DFT results

gas-phase reaction GaMe2(tBu) → GaMe2 + tBu by ωB97M-V//PBE0-D3(BJ) (remark: not checked against measurements) -> bond dissociation enthalpy, ΔH_298 266.4 kJ/mol, Gibbs free energy change of the reaction at 298 K and 1 bar 214 kJ/mol, Gibbs free energy change of the reaction at 500 K and 1 bar 177 kJ/mol, Gibbs free energy change of the reaction at 700 K and 1 bar 141 kJ/mol
gas-phase reaction GeH3I → GeH2I + H by r²SCAN-D4//PBE0-D3(BJ) -> bond dissociation enthalpy, ΔH_298 326.1 kJ/mol
gas-phase reaction BaEt2 → BaEt + Et by ωB97M(2)//PBE0-D3(BJ) (remark: not checked against measurements) -> bond dissociation enthalpy, ΔH_298 174.4 kJ/mol
gas-phase reaction Ba(triaz)2 → Ba(triaz) + triaz, triaz: 1,3-diisopropyltriazenido by r²SCAN-D4//PBE0-D3(BJ) (remark: not checked against measurements) -> bond dissociation enthalpy, ΔH_298 358.1 kJ/mol
gas-phase reaction Sc(NHMe)3 → Sc(NHMe)2 + NHMe by PBE0-D3(BJ) (remark: not checked against measurements) -> bond dissociation enthalpy, ΔH_298 373.0 kJ/mol, molar reaction entropy Δ_rS_m at 298 K and 1 bar 168 J/(mol K)
gas-phase reaction Mo(NtBu)2(OtBu)2 → Mo(NtBu)2(OtBu) + OtBu by r²SCAN-D4//PBE0-D3(BJ) (remark: not checked against measurements) -> bond dissociation enthalpy, ΔH_298 391.4 kJ/mol
the gas-phase reaction GaH2Et → GaHEt + H by CCSD(T)//PBE0-D3(BJ) (remark: not checked against measurements) -> bond dissociation enthalpy, ΔH_298 339.6 kJ/mol
gas-phase reaction ZrF(OH)3 → Zr(OH)3 + F by PBE0-D3(BJ) (remark: not checked against measurements) -> bond dissociation enthalpy, ΔH_298 632.6 kJ/mol, molar reaction entropy Δ_rS_m at 298 K and 1 bar 131 J/(mol K)
gas-phase reaction SnMe3(NEt2) → SnMe2(NEt2) + Me by r²SCAN-D4//PBE0-D3(BJ) -> bond dissociation enthalpy, ΔH_298 244.9 kJ/mol
gas-phase reaction ZrF(NMe2)3 → Zr(NMe2)3 + F by ωB97M-V//PBE0-D3(BJ) (remark: not checked against measurements) -> bond dissociation enthalpy, ΔH_298 664.0 kJ/mol, Gibbs free energy change of the reaction at 298 K and 1 bar 625 kJ/mol, Gibbs free energy change of the reaction at 500 K and 1 bar 597 kJ/mol, Gibbs free energy change of the reaction at 700 K and 1 bar 569 kJ/mol
gas-phase reaction GeMe3(StBu) → GeMe3 + StBu by PBE0-D3(BJ) (remark: not checked against measurements) -> bond dissociation enthalpy, ΔH_298 322.6 kJ/mol, molar reaction entropy Δ_rS_m at 298 K and 1 bar 182 J/(mol K)
gas-phase reaction TeBr → Te + Br by CCSD(T)//PBE0-D3(BJ) (remark: spin-orbit coupling is treated only roughly) -> bond dissociation enthalpy, ΔH_298 211.3 kJ/mol
gas-phase reaction Si(SiH3)F3 → SiF3 + SiH3 by PBE0-D3(BJ) -> bond dissociation enthalpy, ΔH_298 334.4 kJ/mol, molar reaction entropy Δ_rS_m at 298 K and 1 bar 161 J/(mol K)
gas-phase reaction Si(iPr)4 → Si(iPr)3 + iPr by ωB97M-V//PBE0-D3(BJ) -> bond dissociation enthalpy, ΔH_298 352.3 kJ/mol, Gibbs free energy change of the reaction at 298 K and 1 bar 284 kJ/mol, Gibbs free energy change of the reaction at 500 K and 1 bar 238 kJ/mol, Gibbs free energy change of the reaction at 700 K and 1 bar 193 kJ/mol
gas-phase reaction AlCl2(StBu) → AlCl2 + StBu by ωB97M(2)//PBE0-D3(BJ) (remark: not checked against measurements) -> bond dissociation enthalpy, ΔH_298 373.1 kJ/mol
gas-phase reaction Ti(NMe2)4(NH3) → Ti(NMe2)4 + NH3 by PBE0-D3(BJ) (remark: not checked against measurements; a ligand is only loosely held) -> bond dissociation enthalpy, ΔH_298 13.7 kJ/mol, molar reaction entropy Δ_rS_m at 298 K and 1 bar 117 J/(mol K)
gas-phase reaction Ti(NMe2)(OiPr)3 → Ti(OiPr)3 + NMe2 by PBE0-D3(BJ) (remark: not checked against measurements) -> bond dissociation enthalpy, ΔH_298 289.7 kJ/mol, molar reaction entropy Δ_rS_m at 298 K and 1 bar 223 J/(mol K)
the gas-phase reaction AlH2Et → AlHEt + H by CCSD(T)//PBE0-D3(BJ) (remark: not checked against measurements) -> bond dissociation enthalpy, ΔH_298 354.6 kJ/mol
gas-phase reaction SiH3(OtBu) → SiH2(OtBu) + H by CCSD(T)//PBE0-D3(BJ) -> bond dissociation enthalpy, ΔH_298 386.9 kJ/mol
gas-phase reaction Cr(vtms)(CO)5 → Cr(CO)5 + SiMe3(vinyl), vtms: vinyltrimethylsilane by ωB97M(2)//PBE0-D3(BJ) (remark: this method missed its lab check) -> bond dissociation enthalpy, ΔH_298 143.7 kJ/mol
gas-phase reaction InMe2(OSiMe3) → InMe2 + OSiMe3 by ωB97M(2)//PBE0-D3(BJ) (remark: not checked against measurements) -> bond dissociation enthalpy, ΔH_298 418.5 kJ/mol
gas-phase reaction ZrCl2(OiPr)2 → ZrCl2(OiPr) + OiPr by r²SCAN-D4//PBE0-D3(BJ) (remark: not checked against measurements) -> bond dissociation enthalpy, ΔH_298 470.5 kJ/mol
gas-phase reaction TiCl3(NH2) → TiCl3 + NH2 by CCSD(T)//PBE0-D3(BJ) (remark: not checked against measurements) -> bond dissociation enthalpy, ΔH_298 336.1 kJ/mol
the gas-phase reaction Ga(EtCp) → Ga + EtCp by ωB97M(2)//PBE0-D3(BJ) (remark: not checked against measurements) -> bond dissociation enthalpy, ΔH_298 354.9 kJ/mol